Simulation summary

At the HSE06 ΔSCF on r2SCAN+rVV10 geometries level, an O atom (bonded to Ru, and to Zn of the surface) of intact adsorbed RuO4 on bare, unpassivated amorphous InGaZnO4 (surface concentration Γ = 0.86 nm⁻²) (remark: not checked against measurements; one small patch, and a learned potential made the glass; less sure, as electrons probably drifted into a level that the hole pulls down) shows a core-level O 1s binding-energy shift (relative to O bonded to Ru in gaseous RuO4) of -2.27 eV.
At the HSE06 ΔSCF level, an O atom (bonded to 2 Si at 1.63 to 1.64 Å with an angle of 125°; 2.5 Å from the defect's centre; 1.1 Å into the amorphous SiO2 from the interface) at interstitial H (charge +1; 1.4 Å into the Si from the interface) in a stack of SiO2 on (110) silicon (remark: atoms' shifts narrowly missed their lab check; one small model of the interface) shows a core-level O 1s binding-energy shift (relative to the mean line inside the amorphous SiO2 without the defect) of -0.28 eV.
According to PBEsol ΔSCF on HSE06 geometries, an O atom (bonded to 1 C at 1.39 Å and 1 Si at 1.64 Å with an angle of 104°; bonded to the added C; 2.0 Å into the amorphous SiO2 from the interface at the C face (000-1) of 4H-SiC) at interstitial C (charge -1; spin moment 1 μB; 1.8 Å into the amorphous SiO2 from the interface at the C face (000-1) of 4H-SiC) in a stack of SiO2 on 4H-SiC(0001) and (000-1) (remark: atoms' shifts narrowly missed their lab check; one small model of the interface; the mean of any spin-split line) has a core-level O 1s binding-energy shift (relative to the same atom without the defect) of -0.60 eV.
According to r2SCAN ΔSCF on r2SCAN+rVV10 geometries, an O atom (bonded to C, and to 2 Mo of the surface) of intact adsorbed butanal on clean (110) surface of molybdenum (surface concentration Γ = 0.89 nm⁻²) (remark: not checked against measurements) has a core-level O 1s binding-energy shift (relative to O bonded to C in gaseous butanal, after adding the adsorbate-free surface's work function) of -2.36 eV, an initial-state part of the O 1s shift (relative to O bonded to C in gaseous butanal, after adding the adsorbate-free surface's work function) of 1.59 eV and a final-state (screening) part of the O 1s shift (relative to O bonded to C in gaseous butanal, after adding the adsorbate-free surface's work function) of -3.95 eV.
According to r2SCAN ΔSCF on HSE06 geometries, an O atom (bonded to 2 Hf at 2.09 to 2.10 Å and 1 Zr at 2.21 Å; 0.3 Å from the defect's centre; 5.5 Å into the orthorhombic Hf0.5Zr0.5O2 from the interface) at an O vacancy (charge +2; 5.7 Å into the orthorhombic Hf0.5Zr0.5O2 from the interface) in a stack of Hf0.5Zr0.5O2 (orthorhombic, (100) orientation) on SiO2 (amorphous) (remark: atoms' shifts narrowly missed their lab check; one small model of the interface; the alloy is an ordered stand-in; atoms move off their sites; the defect has rebonded away from its first site) has a core-level O 1s binding-energy shift (relative to the mean line inside the orthorhombic Hf0.5Zr0.5O2 without the defect) of 0.48 eV.
At the r2SCAN ΔSCF level, an O atom (of a hydroxyl; neighbours Ga at 1.88 Å (which has 4 O), In at 2.15 Å (4 O); H at 0.966 Å; 0.97 Å from the defect) at interstitial H (charge -1; as a hydroxyl; nearest metals Ga at 2.4 Å, In at 2.6 Å, Zn at 2.9 Å, Ga at 3.1 Å and Ga at 3.3 Å) in amorphous indium gallium zinc oxide with an atomic ratio of In:Ga:Zn = 1:1:2 (remark: a learned potential made the glass; metals trap two of the electrons, and in HSE06 such forms are almost never as stable as charge +1; includes a lasting rearrangement of the glass; without the cell's charged background, about 0.2 eV higher per unit of positive charge) shows a core-level O 1s binding-energy shift (relative to its element's mean in the defect-free film) of 1.60 eV.
According to r2SCAN ΔSCF, an O atom (bonded to 4 Hf at 2.11 to 2.27 Å; 3.3 Å into the amorphous HfO2 from the electrode's outer plane) in a stack of Ru(0001)/a-HfO2/Ru(0001) (remark: atoms' shifts narrowly missed their lab check; one small model of the interface; the stack has a lower, rebuilt form; the shift's zero is unsure by a few tenths of an eV) has a core-level O 1s binding-energy shift (relative to the mean line 3 to 5.5 Å from the metal in the amorphous HfO2) of 0.12 eV.
According to HSE06 ΔSCF on r2SCAN+rVV10 geometries, an O atom (in Cl2HHfO; bonded to H and Hf, and to Hf of the surface) of the adsorbed product of the step O-HfCl3* + H2O → O-HfCl2(OH)* + HCl (earlier: HfCl4 binds at O-H and loses Cl as HCl) on hydroxylated monoclinic HfO2(-111) surface (2.3 terminal OH/nm², 2.3 bridging OH/nm²) (surface concentration Γ = 0.76 nm⁻²) (remark: not checked against measurements; the product may have lower forms) has a core-level O 1s binding-energy shift (relative to O bonded to 2 H in gaseous H2O) of -2.99 eV.
According to HSE06 ΔSCF on r2SCAN geometries, an O atom (of a hydroxyl; neighbours Zn at 2.01 Å (which has 4 O), Zn at 2.08 Å (5 O), In at 2.25 Å (5 O); H at 0.991 Å; 0.99 Å from the defect) at interstitial H (charge +1; as a hydroxyl; nearest metals Zn at 2.4 Å, In at 2.8 Å, Zn at 2.8 Å, Zn at 2.8 Å and In at 2.9 Å) in amorphous In-Zn oxide (In:Zn = 1:5) (remark: a learned potential made the glass; includes a lasting rearrangement of the glass; without the cell's charged background, about 0.2 eV higher per unit of positive charge) has a core-level O 1s binding-energy shift (relative to its element's mean in the defect-free film) of 1.44 eV.
According to HSE06 ΔSCF on r2SCAN geometries, an O atom (neighbours Ga at 1.82 Å (which has 4 O), Zn at 1.94 Å (4 O), In at 2.13 Å (5 O); 2.5 Å from the defect) at interstitial H (charge -1; as H on metal; nearest metals Zn at 1.7 Å, In at 1.9 Å, Zn at 2.5 Å, Ga at 3.0 Å and In at 3.1 Å) in amorphous indium gallium zinc oxide with an atomic ratio of In:Ga:Zn = 3:1:1 (remark: not checked against measurements; a learned potential made the glass; usually not the lowest form at this charge; without the cell's charged background, about 0.2 eV higher per unit of positive charge) has a core-level O 1s binding-energy shift (relative to its element's mean in the defect-free film) of -0.23 eV.
At the PBEsol ΔSCF on r2SCAN+rVV10 geometries level, an O atom (bonded to 2 Si of the surface; one of 2 alike) of reacted O2 (split into 2 × O (on Si)) on bare NiSi(010), in the setting Pnma, whose b is the shortest axis (coverage 0.89 per nm²) (remark: not checked against measurements; the thin slab distorts; the surface is metastable, as it has a lower form; other products may be lower) shows a core-level O 1s binding-energy shift (relative to O bonded to 2 H in gaseous H2O, after adding the adsorbate-free surface's work function) of -4.62 eV.
According to PBEsol ΔSCF on r2SCAN+rVV10 geometries, an O atom (in CH3O3S; bonded to S, and to Zn of the surface; accepting an H bond from O; one of 3 alike) of the adsorbed product of the step OH* + MeSO3H → O3SMe* + H2O on hydroxylated (0001) slab of wurtzite ZnO (bridging OH: 5.6 nm⁻²) (surface concentration Γ = 0.92 nm⁻²) (remark: not checked against measurements; the slab has an unscreened polarization field; the product may have lower forms) has a core-level O 1s binding-energy shift (relative to O bonded to S in gaseous MeSO3H) of -2.32 eV.
According to r2SCAN ΔSCF on r2SCAN+rVV10 geometries, an O atom (bonded to N) of intact adsorbed N2O on clean (111) surface of rhodium (surface concentration Γ = 1.01 nm⁻²) (remark: not checked against measurements; at best metastable, as a reacted form is lower) has a core-level O 1s binding-energy shift (relative to O bonded to N in gaseous N2O, after adding the adsorbate-free surface's work function) of -6.07 eV, an initial-state part of the O 1s shift (relative to O bonded to N in gaseous N2O, after adding the adsorbate-free surface's work function) of -1.10 eV and a final-state (screening) part of the O 1s shift (relative to O bonded to N in gaseous N2O, after adding the adsorbate-free surface's work function) of -4.97 eV.
At the PBEsol ΔSCF on r2SCAN geometries level, an added O atom (bonded to 3 Al at 1.75 to 1.91 Å; 3.5 Å into the amorphous Al2O3 from the electrode's outer plane) at interstitial O (3.5 Å into the amorphous Al2O3 from the electrode's outer plane) in a stack of amorphous Al2O3 sandwiched between Mo(110) electrodes with 6.2 additional O atoms/nm² (remark: atoms' shifts narrowly missed their lab check; one small model of the interface; the stack has a lower, rebuilt form; includes a wider rearrangement of the stack; the shift's zero is unsure by a few tenths of an eV) shows a core-level O 1s binding-energy shift (relative to the mean line 3 to 5.5 Å from the metal in the amorphous Al2O3 without the defect) of -0.19 eV, an initial-state part of the O 1s shift (relative to the mean line 3 to 5.5 Å from the metal in the amorphous Al2O3 without the defect) of -0.26 eV and a final-state (screening) part of the O 1s shift (relative to the mean line 3 to 5.5 Å from the metal in the amorphous Al2O3 without the defect) of 0.07 eV.
At the LAK ΔSCF on r2SCAN geometries level, a hydroxyl's O at an O vacancy holding two H (charge +2) in amorphous indium gallium zinc oxide with an atomic ratio of In:Ga:Zn = 5:1:6 (remark: a learned potential made the glass; without the cell's charged background, about 0.2 eV higher per unit of positive charge; some sites include a lasting rearrangement of the glass) shows a core-level O 1s binding-energy shift (relative to its element's mean in the defect-free film, mean over 4 sites) of 1.50 eV, a core-level O 1s binding-energy shift (relative to its element's mean in the defect-free film, lowest of 4 sites) of 1.00 eV and a core-level O 1s binding-energy shift (relative to its element's mean in the defect-free film, highest of 4 sites) of 1.86 eV.
At the r2SCAN ΔSCF on r2SCAN+rVV10 geometries level, an O atom (bonded to H and C; donating an H bond to O) of intact adsorbed acetylacetone (enol) on p(2×2) asymmetric-dimer reconstruction of clean Ge(100) (surface concentration Γ = 0.78 nm⁻²) (remark: not checked against measurements) shows a core-level O 1s binding-energy shift (relative to O bonded to H and C in gaseous Hacac) of -1.94 eV, an initial-state part of the O 1s shift (relative to O bonded to H and C in gaseous Hacac) of -0.05 eV and a final-state (screening) part of the O 1s shift (relative to O bonded to H and C in gaseous Hacac) of -1.89 eV.
At the PBEsol ΔSCF on r2SCAN geometries level, an O atom (bonded to 2 Hf at 1.97 to 2.01 Å with an angle of 140°; 4.3 Å into the monoclinic HfO2(010) from the electrode's outer plane) in a stack of MIM structure with a monoclinic HfO2(010) dielectric and TiN(001) electrodes (remark: atoms' shifts narrowly missed their lab check; one small model of the interface; the stack has a lower, rebuilt form; the shift's zero is unsure by a few tenths of an eV) shows a core-level O 1s binding-energy shift (relative to the mean line 3 to 5.5 Å from the metal in the monoclinic HfO2(010)) of -0.43 eV, an initial-state part of the O 1s shift (relative to the mean line 3 to 5.5 Å from the metal in the monoclinic HfO2(010)) of -0.30 eV and a final-state (screening) part of the O 1s shift (relative to the mean line 3 to 5.5 Å from the metal in the monoclinic HfO2(010)) of -0.13 eV.
According to HSE06 ΔSCF on r2SCAN+rVV10 geometries, an O atom (in CHO2; bonded to C, and to Al of the surface; one of 2 alike) of reacted HCOOH (split into CHO2 (on Al) and H (on N)) on bare, unpassivated (10-10) AlN (surface concentration Γ = 1.08 nm⁻²) (remark: not checked against measurements; other products may be lower; less sure, as electrons probably drifted into a level that the hole pulls down) has a core-level O 1s binding-energy shift (relative to O bonded to C in gaseous HCOOH) of -0.79 eV.
According to PBEsol ΔSCF on r2SCAN+rVV10 geometries, an O atom (in C4H11O3Si; bonded to C and Si; accepting an H bond from O) of the adsorbed product of the step O-Si(OEt)3* + H2O → O-Si(OH)(OEt)2* + EtOH (earlier: Si(OEt)4 binds at O-H and loses OEt as EtOH) on OH-terminated α-cristobalite SiO2(101) bearing 4.9 single Si–OH groups per square nanometer (surface concentration Γ = 0.61 nm⁻²) (remark: not checked against measurements; the product may have lower forms) has a core-level O 1s binding-energy shift (relative to O bonded to C and Si in gaseous Si(OEt)4) of 0.62 eV.
At the r2SCAN ΔSCF level, a Hf_Mg center in magnesium oxide (charge +2, atom: O with 1 Hf at 2.08 Å and 5 Mg at 2.17 Å, 2.1 Å from the defect) (remark: such values missed their lab check) shows a core-level O 1s binding-energy shift (relative to the perfect crystal) of 1.54 eV, an initial-state part of the O 1s shift (relative to the perfect crystal) of 1.84 eV and a final-state (screening) part of the O 1s shift (relative to the perfect crystal) of -0.30 eV.
According to LAK ΔSCF on r2SCAN geometries, an O atom (neighbours Ga at 1.90 Å (which has 5 O), In at 2.01 Å (5 O), In at 2.07 Å (6 O)) in amorphous indium gallium zinc oxide with an atomic ratio of In:Ga:Zn = 4:1:1 (melt-quench model no. 3, without defects) (remark: not checked against measurements; a learned potential made the glass) has a core-level O 1s binding-energy shift (relative to its element's mean in the defect-free film) of 0.20 eV.
According to HSE06 ΔSCF on r2SCAN geometries, an O atom (neighbours Ga at 1.86 Å (which has 5 O), Zn at 1.96 Å (4 O), In at 2.08 Å (6 O); 2.16 Å from the defect) at an O vacancy (charge +2; the missing O was bonded to 2 In and 1 Ga; nearest metals In at 2.2 Å, In at 2.5 Å, Ga at 3.0 Å, Ga at 3.1 Å and In at 3.3 Å) in amorphous indium gallium zinc oxide with an atomic ratio of In:Ga:Zn = 3:1:2 (remark: not checked against measurements; a learned potential made the glass; includes a lasting rearrangement of the glass; without the cell's charged background, about 0.2 eV higher per unit of positive charge) has a core-level O 1s binding-energy shift (relative to its element's mean in the defect-free film) of 0.01 eV.
At the HSE06 ΔSCF on r2SCAN geometries level, C on O's site next to a vacancy of O in HfZrO4 [Pc] (polar orthorhombic phase, Hf and Zr in alternate (001) planes, charge 0, on the O site with 2 Zr at 2.03 to 2.16 Å and 1 Hf at 2.13 Å and the O site with 2 Zr at 2.04 to 2.16 Å and 1 Hf at 2.13 Å, atom: O with 2 Hf at 2.09 to 2.15 Å and 1 Zr at 2.10 Å, 2.6 Å from the defect) (remark: such values missed their lab check) shows a core-level O 1s binding-energy shift (relative to the same site in the perfect crystal) of 0.26 eV and a core-level O 1s binding-energy shift (relative to the mean over O's sites in the perfect crystal) of 0.02 eV.
According to LAK ΔSCF on r2SCAN geometries, an O atom (neighbours Ga at 1.79 Å (which has 4 O), Zn at 1.89 Å (4 O), Zn at 1.92 Å (3 O); 2.54 Å from the defect) at interstitial H (charge -1; as H on metal; nearest metals Zn at 1.7 Å, Zn at 1.7 Å, Ga at 2.6 Å, Zn at 2.7 Å and Ga at 3.0 Å) in amorphous indium gallium zinc oxide with an atomic ratio of In:Ga:Zn = 1:3:6 (remark: not checked against measurements; a learned potential made the glass; usually not the lowest form at this charge; without the cell's charged background, about 0.2 eV higher per unit of positive charge) has a core-level O 1s binding-energy shift (relative to its element's mean in the defect-free film) of -0.19 eV.
According to HSE06 ΔSCF on r2SCAN geometries, the H_i–Ga_Sn center in cassiterite (tin dioxide) (charge 0, atom: O with 1 H at 0.98 Å, 2 Sn at 2.17 Å and 1 Ga at 2.24 Å, 1.0 Å from the defect) (remark: such values missed their lab check) has a core-level O 1s binding-energy shift (relative to the perfect crystal) of 1.84 eV.
According to HSE06 ΔSCF on r2SCAN geometries, an O atom (neighbours Ga at 1.93 Å (which has 5 O), In at 2.09 Å (5 O), In at 2.13 Å (4 O), In at 2.50 Å (7 O)) in amorphous indium gallium zinc oxide with an atomic ratio of In:Ga:Zn = 10:1:1 (melt-quench model no. 3, without defects) (remark: not checked against measurements; a learned potential made the glass) has a core-level O 1s binding-energy shift (relative to its element's mean in the defect-free film) of 0.18 eV.
At the HSE06 ΔSCF level, an O atom (bonded to 1 Al at 1.75 Å and 1 Ga at 1.86 Å with an angle of 111°; 0.1 Å into the amorphous Al2O3 from the interface) in a stack of Al2O3 on the cation-terminated (001) face of In0.5Ga0.5As (remark: atoms' shifts narrowly missed their lab check; one small model of the interface; the alloy is an ordered stand-in) shows a core-level O 1s binding-energy shift (relative to the mean line inside the amorphous Al2O3) of -1.63 eV.
According to PBEsol ΔSCF on r2SCAN+rVV10 geometries, an O atom (bonded to H and C, and to Al of the surface) of intact adsorbed iPrOH on amorphous Al2O3 with 7.2 OH per nm² (coverage 0.90 per nm²) (remark: not checked against measurements; one small patch, and a learned potential made the glass; the surface is metastable, as it has a lower form) has a core-level O 1s binding-energy shift (relative to O bonded to H and C in gaseous iPrOH) of 0.86 eV.
At the r2SCAN ΔSCF level, the O_S–F_S center in 2H-molybdenum disulfide (2H polytype, at the measured lattice, charge +1, atom: O with 3 Mo at 2.04 Å and 1 F at 2.38 Å, part of the defect) (remark: such values missed their lab check) shows a core-level O 1s binding-energy shift (relative to O on S's site at charge 0) of 0.73 eV, an initial-state part of the O 1s shift (relative to O on S's site at charge 0) of 0.64 eV and a final-state (screening) part of the O 1s shift (relative to O on S's site at charge 0) of 0.09 eV.
At the r2SCAN ΔSCF level, an O atom (neighbours Zn at 2.01 Å (which has 5 O), In at 2.11 Å (5 O), In at 2.12 Å (5 O), Ga at 2.15 Å (5 O); 2.77 Å from the defect) at an O vacancy (charge +2; the missing O was bonded to 2 In and 1 Ga; nearest metals In at 2.3 Å, In at 2.3 Å, Ga at 2.4 Å, Zn at 2.6 Å and Zn at 3.4 Å) in amorphous indium gallium zinc oxide with an atomic ratio of In:Ga:Zn = 4:2:3 (remark: not checked against measurements; a learned potential made the glass; without the cell's charged background, about 0.2 eV higher per unit of positive charge) shows a core-level O 1s binding-energy shift (relative to its element's mean in the defect-free film) of 0.27 eV.
At the r2SCAN ΔSCF on r2SCAN+rVV10 geometries level, an O atom (bonded to O, and to Ru of the surface) of intact adsorbed O2 on Ru(0001), with a quarter layer of O in hcp hollows (2×2) (coverage 0.99 per nm²) (remark: not checked against measurements; at best metastable, as a reacted form is lower) shows a core-level O 1s binding-energy shift (relative to O bonded to 2 H in gaseous H2O, after adding the adsorbate-free surface's work function) of -4.33 eV, an initial-state part of the O 1s shift (relative to O bonded to 2 H in gaseous H2O, after adding the adsorbate-free surface's work function) of 1.97 eV and a final-state (screening) part of the O 1s shift (relative to O bonded to 2 H in gaseous H2O, after adding the adsorbate-free surface's work function) of -6.30 eV.
At the LAK ΔSCF on r2SCAN geometries level, an O atom (neighbours Ga at 1.77 Å (which has 4 O), Ga at 1.79 Å (5 O)) in a-Ga-Zn-O (cation ratio Ga:Zn = 5:1) (melt-quench model no. 1, without defects) (remark: not checked against measurements; a learned potential made the glass) shows a core-level O 1s binding-energy shift (relative to its element's mean in the defect-free film) of -0.99 eV.